crystal, space group, system, method, remark, result
CoCu7, No. 225, -, HISS, not the ground state, magnetization M 0.26 μB/atom
YCuBaSe3, No. 11, -, DFT-PBEsol, -, density 5.609 g/cm³; average nearest-neighbor distance 2.707 Å; lattice parameter a 8.698 Å; unit-cell edge length b 4.093 Å; c 9.091 Å; interaxial angle β in the conventional cell 105.6 degrees
Al3Ga2As5, Imm2, -, PBE0, -, volume 22.9 Å³ per atom
CaAsPN4, No. 9, -, BEEF-vdW, -, ΔH_mix relative to CaP2N4 (Cc) and CaAs2N4 (Cc) 14.38 meV/atom
Ca2NiPtGa, Imm2, at 3 GPa, DFT (r2SCAN), -, N(E) within ~0.2 eV of E_F 0.464 states/eV per atom
Ga4PN3, P63mc, -, DFT (r2SCAN), -, "average κ_L at 300 K 53.77 W m-1 K-1; κ_lat ⊥ c at 300 K 48.06 W m-1 K-1; κ_ph ∥ c at 300 K 65.20 W m-1 K-1; mean phonon thermal conductivity κ_ph at 300 K, excluding phonon-isotope scattering 56.20 W m-1 K-1"
LaSbO4, No. 88, -, hybrid DFT (HSE06), -, ΔH_f -2.38 eV/atom
Sn3ZrO8, No. 47, -, r2SCAN+D3(BJ), -, volume 12.2 Å³ per atom
RaLi4Sb2, No. 166, -, revTPSS, -, ΔH_f -0.79 eV/atom
ZnCs2Cl4, No. 139, -, PBEsol+D3, -, electron effective mass 0.53 mₑ
Al5Cu, No. 10, using the AgAl5 cell parameters, DFT-PBEsol, -, N(E) within ~0.2 eV of E_F 0.392 states/eV per atom
SnCdN2, No. 166, -, DFT-PBEsol, -, ΔH_f 0.26 eV/atom
AgYSSe, No. 35, "uniaxially strained by +2.25% along [010], zero transverse strain", DFT-PBEsol, without LO-TO splitting, top zone-centre optical mode 299 cm-1
Pb5MgSSe5, No. 10, (001) plane strained biaxially by +1.5%, hybrid DFT (HSE06), -, computed E_g^dir 0.833 eV; E(ε) − E(0) 2.828 meV/atom; direction-averaged in-plane stress σ_ip (positive for tension) 1.086 GPa
In2Al2P3Sb, Cm, -, r2SCAN+D3(BJ)-ATM, -, ΔH_f -0.42 eV/atom
Ca2SiGeO6, No. 225, -, TM, doubtful, directionally averaged hole effective mass (harmonic mean) 0.908 mₑ
SnCu5, No. 155, -, DFT (r2SCAN), without LO-TO splitting, top zone-centre optical mode 234 cm-1
AgTeF6, Fm-3m, +2.4% biaxial strain in the (111) plane, hybrid DFT (HSE06), -, computed band gap 0.00 eV
RuWVTa, No. 99, -, MACE-MPA-0 (machine-learned potential), -, modulus of rigidity (Hill average) 97.51 GPa; E_VRH 260.5 GPa; second-order elastic constant C11 425.9 GPa; second-order elastic constant C12 193.1 GPa; second-order elastic constant C13 179.2 GPa; second-order elastic constant C33 423.7 GPa
C54 TiSi2, Fddd, +1.2% uniaxial strain along [001], r2SCAN+rVV10, doubtful, E(ε) − E(0) 2.361 meV/atom
SnGe3C2, No. 156, -, DFT (r2SCAN), -, volume 17.0 Å³ per atom
Hg3BeTe4, No. 121, -, DFT (r2SCAN), -, volume 31.7 Å³ per atom
CsHS, P21/m, -, DFT-PBEsol, -, static ε_r 13.0
TaTi2YO8, No. 119, -, DFT (r2SCAN), -, volume 12.4 Å³ per atom